First-principles data

crystal	system	method	remark	result
amorphous In-Ga-Zn oxide (In:Ga:Zn = 2:1:3)	O atom (bonded to 2 In, 1 Ga and 1 Zn; 3.61 Å from the defect) at interstitial H (charge +1; as a hydroxyl; nearest metals Ga at 2.4 Å, In at 2.6 Å, In at 2.7 Å, In at 2.8 Å and In at 3.1 Å)	LAK on r²SCAN geometries	such values missed their lab check; a learned potential made the glass	quadrupole coupling C_Q of ¹⁷O -2.16 MHz
amorphous In-Ga-Zn-O (In:Ga:Zn = 2:1:2)	O atom (bonded to 3 In and 1 Zn; 3.23 Å from the defect) at interstitial H (charge +1; as a hydroxyl; nearest metals Zn at 2.5 Å, Zn at 2.6 Å, In at 2.8 Å, Zn at 2.9 Å and Zn at 3.0 Å)	HSE06 on r²SCAN geometries	such values missed their lab check; a learned potential made the glass	quadrupole coupling C_Q of ¹⁷O 0.84 MHz
amorphous In-Ga-Zn-O (In:Ga:Zn = 4:2:3)	O atom (bonded to 2 In and 1 Ga; 3.85 Å from the defect) at an O vacancy (charge 0; the missing O was bonded to 1 In, 1 Ga and 2 Zn; nearest metals Ga at 1.7 Å, Zn at 1.9 Å, Zn at 2.0 Å, In at 2.9 Å and Ga at 3.2 Å)	HSE06 on r²SCAN geometries	such values missed their lab check; a learned potential made the glass	quadrupole coupling C_Q of ¹⁷O 6.64 MHz
a-In-Zn-O (cation ratio In:Zn = 1:1)	O atom (bonded to 1 In and 3 Zn; 2.91 Å from the defect) at an O vacancy holding one H (charge +1; as H on metal; the missing O was bonded to 3 In and 1 Zn; nearest metals Zn at 1.9 Å, In at 2.2 Å, In at 2.6 Å, In at 2.7 Å and Zn at 2.7 Å)	r²SCAN	such values missed their lab check; a learned potential made the glass	quadrupole coupling C_Q of ¹⁷O 1.43 MHz; field-gradient asymmetry η 0.48
amorphous In-Ga-Zn-O (In:Ga:Zn = 3:2:1)	O atom (bonded to 3 In and 1 Ga; 2.51 Å from the defect) at interstitial H (charge +1; as a hydroxyl; nearest metals Ga at 2.4 Å, In at 2.6 Å, In at 2.9 Å, In at 2.9 Å and In at 3.1 Å)	LAK on r²SCAN geometries	such values missed their lab check; a learned potential made the glass; includes a lasting rearrangement of the glass	quadrupole coupling C_Q of ¹⁷O 2.14 MHz
a-In-Ga-O (cation ratio In:Ga = 3:1)	O atom (bonded to 4 In; 2.97 Å from the defect) at an O vacancy (charge 0; the missing O was bonded to 1 In and 2 Ga; nearest metals Ga at 2.0 Å, In at 2.0 Å, Ga at 2.7 Å, Ga at 3.2 Å and In at 3.5 Å)	LAK on r²SCAN geometries	such values missed their lab check; a learned potential made the glass	quadrupole coupling C_Q of ¹⁷O 3.06 MHz
amorphous InGaZnO₄	O atom (bonded to 2 Ga and 1 Zn; 2.72 Å from the defect) at an O vacancy (charge 0; the missing O was bonded to 1 In, 2 Ga and 1 Zn; nearest metals Ga at 1.5 Å, Ga at 1.7 Å, Zn at 2.2 Å, In at 2.4 Å and Ga at 3.5 Å)	r²SCAN	such values missed their lab check; a learned potential made the glass	quadrupole coupling C_Q of ¹⁷O 5.93 MHz; field-gradient asymmetry η 0.69
amorphous In₂O₃	O atom (bonded to 3 In; to 4 In without the defect; 3.91 Å from the defect) at an O vacancy (charge +2; the missing O was bonded to 4 In; nearest metals In at 2.2 Å, In at 2.4 Å, In at 2.4 Å, In at 2.7 Å and In at 4.0 Å)	r²SCAN	such values missed their lab check; a learned potential made the glass	quadrupole coupling C_Q of ¹⁷O 3.97 MHz; field-gradient asymmetry η 0.83
amorphous In-Ga-Zn-O (In:Ga:Zn = 1:3:2)	O atom (bonded to 1 Ga and 2 Zn at 1.81 to 1.96 Å), pristine, quenched model 3	LAK on r²SCAN geometries	such values missed their lab check; a learned potential made the glass; the sign means little, as η is near 1	quadrupole coupling C_Q of ¹⁷O -3.36 MHz
amorphous In-Ga-Zn-O (In:Ga:Zn = 1:3:6)	O atom (bonded to 1 Ga and 3 Zn; 3.48 Å from the defect) at an O vacancy (charge 0; the missing O was bonded to 1 In, 1 Ga and 1 Zn; nearest metals Ga at 1.7 Å, In at 1.8 Å, Zn at 2.5 Å, Zn at 3.3 Å and Zn at 3.5 Å)	LAK on r²SCAN geometries	such values missed their lab check; a learned potential made the glass	quadrupole coupling C_Q of ¹⁷O -2.65 MHz
amorphous In-Ga-Zn oxide (In:Ga:Zn = 1:1:2)	O atom (bonded to 2 Ga and 1 Zn; 2.17 Å from the defect) at an O vacancy (charge +2; the missing O was bonded to 2 Ga and 1 Zn; nearest metals Zn at 1.9 Å, Ga at 2.2 Å, Zn at 2.5 Å, Zn at 2.6 Å and Ga at 2.9 Å)	r²SCAN	such values missed their lab check; a learned potential made the glass; includes a lasting rearrangement of the glass	quadrupole coupling C_Q of ¹⁷O -4.88 MHz; field-gradient asymmetry η 0.82
amorphous In-Ga-Zn oxide (In:Ga:Zn = 3:1:2)	O atom (bonded to 2 In, 1 Ga and 1 Zn; 3.09 Å from the defect) at interstitial H (charge -1; as H on metal; nearest metals In at 1.7 Å, Zn at 2.4 Å, Zn at 2.4 Å, Zn at 2.5 Å and In at 2.8 Å)	HSE06 on r²SCAN geometries	such values missed their lab check; a learned potential made the glass; usually not the lowest form at this charge	quadrupole coupling C_Q of ¹⁷O -2.38 MHz